Computed values

1. marcasite-type RuTe2 [Pnnm]: PBE0@PBE computed smallest direct gap 2.342 eV